Simulation summary

Calculations on a He_i center in Sc3SiC (space group Cmcm, #63) with DFT (r2SCAN) (remark: in a cell of 20 atoms) yield a binding energy for single-He insertion of -1.46 eV and a partial atomic volume of a single added He atom of 2.5 Å³. With DFT (r2SCAN), we obtain for a He_i center in Sc6Hf3C8 (space group P-31m, #162) (remark: in a cell of 17 atoms) a binding energy for single-He insertion of -0.56 eV and a partial atomic volume of a single added He atom of 1.5 Å³. Calculations on a He_i center in NaTaSe2 (space group P6_3/mmc, #194) with DFT (r2SCAN) yield a binding energy for single-He insertion of -0.90 eV, a partial atomic volume of a single added He atom of 7.5 Å³ and a net spin moment change of the simulation cell after inserting one helium atom of 0.00 μB. With DFT (r2SCAN), we obtain for a He_i center in Zn3GaO4 (space group I-42m, #121) (remark: in a cell of 16 atoms) a binding energy for single-He insertion of -1.64 eV and a partial atomic volume of a single added He atom of 1.1 Å³.